formula	symmetry	system	functional	remark	result
Ca₃CTe	#221	-	r2SCAN	-	D_calc 3.43 g/cm3; E_hull (compound itself excluded from the hull) 163 meV/atom; cohesive energy (E_coh) 3.93 eV/atom; total DOS at the Fermi energy 0.10 per eV per atom
PdIn₆Sn₂	#38	neutral In vacancy (V_In)	r2SCAN	-	total magnetic moment change ΔM upon vacancy formation 0.00 Bohr magnetons
Ga₂SiS	#115	-	r2SCAN	-	shallow-donor binding energy in the hydrogenic effective-mass approximation 16.2 meV; hydrogenic donor radius 31.8 Å; effective static dielectric constant seen by a point charge 14.0
Co₉GaB₈	#63	spin-paired calculation	r2SCAN	-	D_calc 7.73 g/cm3; cohesive energy (E_coh) 5.40 eV/atom; total DOS at the Fermi energy 0.819 per eV per atom
Zr6O	P2221	(110) surface	r2SCAN	-	surface energy per unit area 1.81 J/m²
Sr₃Au₄Al₄	#217	-	PBEsol	-	E_form -0.63 eV/atom
Sr₂BiFeS₅	#62	-	HSE06	-	theoretical E_g^dir 2.13 eV; theoretical band gap with SOC 2.04 eV
MgCd4S5	I-4	-	r²SCAN+rVV10	-	E_form -0.96 eV/atom
Cu₁₆Ga₁₅SbTe₁₆S₁₆	#1	-	r²SCANh	-	E_form -0.51 eV/atom
MnGe₂Te₄	#166	-	r²SCAN+rVV10	-	area-normalized exfoliation energy 21.27 meV/Å^2
(131) C49 TiSi₂ surface	#63	sites: 2	the study of adsorption in the RPA (on RPBE's orbitals and structures)	-	E_top − E_other for CO (RPA, most favorable other site) -0.41 eV
U₂Ir₃Al	#166	-	r2SCAN	-	modulus of rigidity 82 GPa; Young's modulus 216 GPa
ordered Zr₀.₁₂₅Ti₀.₈₇₅C₂O₆	#2	-	r²SCANh	-	magnetization M 0.00 Bohr magnetons per atom
Cu₂HgSnS₄	#121	-	the study of doping limits (r²SCAN, against HSE06's band edges)	-	n-type pinning energy below the CBM 0.03 eV; p-type dopability limit above the valence band edge 0.20 eV
(301) ordered Sr₀.₀₆₂₅Ca₀.₉₃₇₅GeN₂ surface	#82	-	r2SCAN	may be polar	surface energy per unit area 1.71 J/m²
Sc₂NiSi₃	#69	-	r2SCAN	-	D_calc 3.97 g/cm3; E_hull (compound itself excluded from the hull) 30 meV/atom; cohesive energy (E_coh) 5.22 eV/atom; total DOS at the Fermi energy 0.46 per eV per atom
MnFeAl4	Cmmm	no spin	r2SCAN	-	volume 12.7 A^3/atom
Ba7CdAs16S32	P1	-	HSEsol	-	D_calc 3.77 g/cm3; E_hull (compound itself excluded from the hull) 66 meV/atom
CsYCdSe₃	#63	-	HSE06	-	magnetization M 0.00 Bohr magnetons per atom
Sc2BC2	I4/mmm	(110) surface	RPBE	-	DFT-RPBE adsorption energy E_ads of H -0.42 eV
Mg₂NbN₃	#14	-	HSE06	-	theoretical E_g^dir 2.22 eV; theoretical band gap with SOC 2.22 eV
ThSc₂	#63	-	r2SCAN	-	B_0 54 GPa
Au₅Sn₄	#87	-	r²SCAN+rVV10	-	D_calc 11.43 g/cm3; E_hull (compound itself excluded from the hull) 121 meV/atom; cohesive energy (E_coh) 3.66 eV/atom; total DOS at the Fermi energy 0.39 per eV per atom
Zr2TiSi2	P4/mbm	-	r2SCAN	-	volume 17.8 A^3/atom
Cs₇CaHg₄Ge₄Te₁₆	#1	-	HSEsol	-	volume 36.6 A^3/atom
ErMn₆Sn₆	#191	-	r2SCAN	-	D_calc 8.06 g/cm3; E_hull (compound itself excluded from the hull) 1 meV/atom; total DOS at the Fermi energy 0.52 per eV per atom
Y₂IrO₆	#14	-	r²SCAN+rVV10	-	D_calc 6.79 g/cm3; E_hull (compound itself excluded from the hull) 40 meV/atom; cohesive energy (E_coh) 6.22 eV/atom
Ba₃MgO₄	#62	-	r²SCAN+rVV10	-	magnetization M 0.00 Bohr magnetons per atom
K₂LiNbO₄	#14	-	HSE06	-	theoretical E_g^dir 5.70 eV; D_calc 2.79 g/cm3; E_hull (compound itself excluded from the hull) 13 meV/atom
Pd₅SnTe₂	#139	-	r2SCAN	-	D_calc 9.20 g/cm3; E_hull (compound itself excluded from the hull) -1 meV/atom; cohesive energy (E_coh) 3.99 eV/atom; total DOS at the Fermi energy 0.38 per eV per atom
(001) SrSmAlO₄ surface	#63	-	r2SCAN	-	surface energy per unit area 1.34 J/m²
monazite-type LaVO₄	-	-	DD-RSH-CAM with spin-orbit coupling	-	theoretical E_g^dir − E_g (DD-RSH-CAM) 0.12 eV